SrCoCuGe2 [I-4m2] by DFT-PBEsol → density of states within about 0.2 eV of the Fermi level 0.705 states/eV per atom, spin polarisation near the Fermi level -14.52 %, largest spin moment on one atom 0.505 μB
TaPt [Pmma] by optB88-vdW → density of states within about 0.2 eV of the Fermi level 0.832 states/eV per atom, mean Fermi velocity 3.860 10⁵ m/s, shear modulus (Hill average) 107.6 GPa, Young's modulus (Hill average) 282.0 GPa, Poisson's ratio (Hill average) 0.311, longitudinal speed of sound in a polycrystal 4.547 km/s
Mn2NiSn3 [Cmmm] by DFT-HSE06 → density of states within about 0.2 eV of the Fermi level 0.327 states/eV per atom, spin polarisation near the Fermi level -4.50 %, largest spin moment on one atom 4.151 μB
Rh5Al3 [Cmmm], under biaxial strain of +1% in the (001) plane by DFT-PBEsol → density of states within about 0.2 eV of the Fermi level 0.643 states/eV per atom, energy relative to the unstrained cell 2.811 meV/atom, mean in-plane stress, positive in tension 3.359 GPa